First-principles data

compound  symmetry  method  magnetocrystalline anisotropy coefficient [MJ/m³]  MAE [meV per magnetic atom]
hexagonal Fe2Al5  No. 194  r2SCAN with spin–orbit coupling  0.021  0.0065